First-principles data

crystal, method, remark, "Eth (thermochemical, 0 K) [eV]"
the gas-phase dissociative electron attachment e⁻ + Si(nPr) → Si⁻ + nPr, PBE0-D3(BJ)//ωB97X-D3(BJ), not checked against measurements, 1.36
gas-phase dissociative ionization e⁻ + MnMe(CO) → MnMe⁺ + CO + 2 e⁻, r²SCAN-D4//ωB97X-D3(BJ), not checked against measurements; a structure keeps a stray imaginary mode, 7.73
gas-phase dissociative ionization e⁻ + InMe(nBu) → In(nBu) + CH3⁺ + 2 e⁻, CCSD(T)//ωB97X-D3(BJ), not checked against measurements, 10.89
gas-phase EI fragmentation IrClBr3 + e⁻ → [IrBr3]⁺ + Cl + 2e⁻, ωB97M-V//ωB97X-D3(BJ), not checked against measurements; a ground state's spin is unsure, 11.49
gas-phase dissociative ionization e⁻ + As(NMe2)2 → As(NMe2)⁺ + NMe2 + 2 e⁻, ωB97M-V//ωB97X-D3(BJ), not checked against measurements, 9.16
gas-phase dissociative electron attachment e⁻ + GaCl2(NMe2) → GaCl(NMe2) + Cl⁻, CCSD(T)//ωB97X-D3(BJ), not checked against measurements, 0.87
loss of H⁻ from AsH2(OH) on gas-phase electron attachment to leave neutral AsH(OH), CCSD(T)//ωB97X-D3(BJ), not checked against measurements, 2.21
NH2⁻ + Nb(NH2)2 fragmentation channel in DEA to gaseous Nb(NH2)3, ωB97M-V//ωB97X-D3(BJ), not checked against measurements, 3.24
the gas-phase dissociative electron attachment e⁻ + RuOCl2 → RuOCl + Cl⁻, CCSD(T)//ωB97X-D3(BJ), not checked against measurements; some of this molecule's thresholds have a large triples correction; a ground state's spin is unsure; spin-contaminated, 0.08
the gas-phase dissociative ionization e⁻ + HfH2F → HfHF + H⁺ + 2 e⁻, r²SCAN-D4//ωB97X-D3(BJ), not checked against measurements; a structure keeps a stray imaginary mode, 16.86
the gas-phase dissociative ionization e⁻ + BMe2Et → BMe2 + C2H5⁺ + 2 e⁻, CCSD(T)//ωB97X-D3(BJ), not checked against measurements, 12.35
gas-phase dissociative ionization e⁻ + AlMe → Al⁺ + CH3 + 2 e⁻, ωB97M-V//ωB97X-D3(BJ), not checked against measurements, 8.78
gas-phase ion-pair formation e⁻ + SnH2Ph → SnHPh⁺ + H⁻ + e⁻, PBE0-D3(BJ)//ωB97X-D3(BJ), not checked against measurements, 9.05
the gas-phase dissociative ionization e⁻ + Ir(C5Me5)(CO)2 → Ir(CO)2⁺ + C5Me5 + 2 e⁻, ωB97M-V//ωB97X-D3(BJ), not checked against measurements; a ground state's spin is unsure, 12.55
dipolar dissociation (DD) channel e⁻ + ZnHBr → Br⁻ + [ZnH]⁺ + e⁻ (gas phase), ωB97M-V//ωB97X-D3(BJ), not checked against measurements, 8.60
gas-phase dissociative ionization e⁻ + GeEtCl2 → GeEtCl⁺ + Cl + 2 e⁻, B2GP-PLYP-D3(BJ)//ωB97X-D3(BJ), not checked against measurements, 11.10